Formula; Symmetry; System; Method; Result
tetragonal NbW₇; P4/mmm; -; HSE12s; near-Fermi-level density of states (DOS, window half-width ≈ 0.4 eV) 0.305 states/eV per atom
monoclinic TaMoSe₄; C2/m; -; rev-vdW-DF2; near-Fermi-level density of states (DOS, window half-width ≈ 0.4 eV) 0.557 states/eV per atom
tetragonal AgCu₂SnSe₄; I4̄2m; point defect In_Sn, 1 of 4 replaced; DFT (r2SCAN); near-Fermi-level density of states (DOS, window half-width ≈ 0.4 eV) 0.550 states/eV per atom
tetragonal Ba₈Mg₂InSn; I4/mmm; -; DFT (PBEsol); "near-Fermi-level density of states (DOS, window half-width ≈ 0.4 eV) 1.006 states/eV per atom; ΔE_mix vs. P4/mmm Ba₄MgIn and P4/mmm Ba₄MgSn -1.182 meV/atom"
orthorhombic WMoRu₅Co; Amm2; point defect Pd_Co, 1 of 4 replaced; DFT (r2SCAN); near-Fermi-level density of states (DOS, window half-width ≈ 0.4 eV) 0.807 states/eV per atom
tetragonal Ca₂MgAu₄Ga₃; P4̄m2; point defect Au_Ga[0] (4-fold site), supercell size: 30 atoms; HSE03; near-Fermi-level density of states (DOS, window half-width ≈ 0.4 eV) 0.379 states/eV per atom
trigonal Ti₃TaIn₂C₂; P3m1; point defect Zr_Ta, 1 of 4 replaced; hybrid DFT (HSE06); near-Fermi-level density of states (DOS, window half-width ≈ 0.4 eV) 0.287 states/eV per atom
cubic Sc₃ZrO; Pm3̄m; -; HISS; near-Fermi-level density of states (DOS, window half-width ≈ 0.4 eV) 1.058 states/eV per atom
hexagonal LuIrAl; P6̄2m; point defect Sn_Al, x_Sn = 11.1%; DFT (PBEsol); near-Fermi-level density of states (DOS, window half-width ≈ 0.4 eV) 0.528 states/eV per atom
W2C; Pbcn; P substituting for C, 1 in 8; MS2; near-Fermi-level density of states (DOS, window half-width ≈ 0.4 eV) 0.506 states/eV per atom
monoclinic La₈Ag₂Al; C2/m; -; optB86b-vdW; near-Fermi-level density of states (DOS, window half-width ≈ 0.4 eV) 1.165 states/eV per atom
hexagonal Ni₃GaTe₂; P6₃/mmc; -; HSE06+D3(BJ); near-Fermi-level density of states (DOS, window half-width ≈ 0.4 eV) 0.425 states/eV per atom
monoclinic Ti₅In₂; C2/m; point defect Hᵢ[0], supercell size: 28 atoms; DFT (r2SCAN); near-Fermi-level density of states (DOS, window half-width ≈ 0.4 eV) 0.967 states/eV per atom
Pt2CuAl; P4/mmm; Rh substituting for Cu, 1 in 8; SG4; near-Fermi-level density of states (DOS, window half-width ≈ 0.4 eV) 0.353 states/eV per atom
cubic Zr₃Zn₃N; Fd3̄m; point defect Li_Zn (6-fold site), 1 of 12 replaced; HSE12s; near-Fermi-level density of states (DOS, window half-width ≈ 0.4 eV) 0.608 states/eV per atom
tetragonal BaAu₂Ga₂; P4/nmm; point defect Al_Ga (4-fold site), 1 of 16 replaced; BEEF-vdW; near-Fermi-level density of states (DOS, window half-width ≈ 0.4 eV) 0.570 states/eV per atom
rhombohedral BaMgPdZn; R3m; -; vdW-DF3-opt2; near-Fermi-level density of states (DOS, window half-width ≈ 0.4 eV) 0.564 states/eV per atom
orthorhombic Ni₅Pd₃Cu₄Sn₄; Pmmm; -; DFT (PBEsol); "near-Fermi-level density of states (DOS, window half-width ≈ 0.4 eV) 0.535 states/eV per atom; G_VRH 51.38 GPa; E_VRH 139.8 GPa; maximum phonon frequency at Γ (simulation cell) 227.9 cm-1; ΔE_mix vs. Pmmm Pd₂CuSn and Pmmm Ni₂CuSn 22.50 meV/atom; ν (Hill average) 0.361"
Ir2RhAl3; P4/mmm; -; HISS; near-Fermi-level density of states (DOS, window half-width ≈ 0.4 eV) 0.176 states/eV per atom
orthorhombic TaIr; Pmma; -; DFT (PBEsol); near-Fermi-level density of states (DOS, window half-width ≈ 0.4 eV) 0.771 states/eV per atom
tetragonal V₂Ru₃; I4/mmm; point defect Ti_V, 1 of 10 replaced; DFT (PBEsol); near-Fermi-level density of states (DOS, window half-width ≈ 0.4 eV) 0.890 states/eV per atom
MgGa6Al; P4/mmm; -; DFT (PBEsol); near-Fermi-level density of states (DOS, window half-width ≈ 0.4 eV) 0.379 states/eV per atom
monoclinic TaW₂Mo₃C₃; Cm; -; WC; near-Fermi-level density of states (DOS, window half-width ≈ 0.4 eV) 0.457 states/eV per atom
BaPd2Al3; Cmcm; Ag substituting for Pd, 1 in 8; DFT (PBEsol); near-Fermi-level density of states (DOS, window half-width ≈ 0.4 eV) 0.430 states/eV per atom
cubic MoRh₇; Fm3̄m; point defect Mo_Rh[0] (next to 2 Mo and 10 Rh), supercell size: 32 atoms; DFT (r2SCAN); near-Fermi-level density of states (DOS, window half-width ≈ 0.4 eV) 1.046 states/eV per atom
In2BPAs2; Imm2; neutral P interstitial, 30-atom cell; DFT (PBEsol); near-Fermi-level density of states (DOS, window half-width ≈ 0.4 eV) 0.137 states/eV per atom
tetragonal ZrTi₂AgN; P4/mmm; point defect Hf_Zr, x_Hf = 25%; OFR2; near-Fermi-level density of states (DOS, window half-width ≈ 0.4 eV) 0.767 states/eV per atom
NiAs-type AuSn; -; point defect Ru_Au, 1 of 16 replaced; HISS; near-Fermi-level density of states (DOS, window half-width ≈ 0.4 eV) 0.281 states/eV per atom
tetragonal Zr₅Te₄; I4/m; point defect Ta_Zr (12-fold site), x_Ta = 10%; r2SCAN-L; near-Fermi-level density of states (DOS, window half-width ≈ 0.4 eV) 0.581 states/eV per atom
PdAu3Ag5Sn3; P3m1; Cu substituting for Pd, 1 in 4; DFT (PBEsol); near-Fermi-level density of states (DOS, window half-width ≈ 0.4 eV) 0.336 states/eV per atom
trigonal NbS (niobium monosulfide); P3m1; point defect F_S, 1 of 18 replaced; hybrid DFT (HSE06); near-Fermi-level density of states (DOS, window half-width ≈ 0.4 eV) 0.495 states/eV per atom
tetragonal MnB (manganese monoboride); I4₁/amd; point defect Ni_Mn, 1 of 16 replaced; DFT (PBEsol); "near-Fermi-level density of states (DOS, window half-width ≈ 0.4 eV) 0.716 states/eV per atom; spin polarization near the Fermi level 22.80 %; net magnetic moment of the simulation cell (spin only) 22.34 μB; maximum local spin moment 1.674 μB"